Computed values

interstitial H at the Σ5 (310)[001] symmetric tilt grain boundary in CsCl-type RhAl, most stable interstitial site, one solute atom per 0.84 nm² | r²SCAN (remark: not checked against measurements) | energy of the segregated solute minus that of the solute at an interstitial site in bulk RhAl: -1.47 eV
RhAl(110) / SiO2(0001) α-quartz (O-terminated) coincidence interface containing interstitial H, lowest-energy interstitial position, area per solute 1.25 nm², commensurate at 10:6 surface cells, twist angle of 0°, in-plane strains of 0.9% and -1.1% in SiO2 | r²SCAN (remark: not checked against measurements; an idealized interface, with no sites tried inside the SiO2; the partner has distorted) | energy of the segregated solute minus that of the solute at an interstitial site in bulk RhAl: -2.07 eV